Ca3DySb3 [Cc] was studied in r²SCAN+rVV10, where its effective mass of conduction electrons along a direction inclined 17° to the reciprocal lattice vector a* equals 1.1 m0, its electron effective mass me* along the b direction equals 1.1 m0 and its electron effective mass at 17° from the c axis equals 1.9 m0.
Within r²SCAN+rVV10, Fr8CmO6 [P-1] is found to have an energy above the hull (EAH) of 41 meV/atom, a ρ of 7.91 g/cm^3, a net magnetic moment of 6 μB per formula unit and a DFT+SOC formation energy of -1.554 eV atom⁻¹.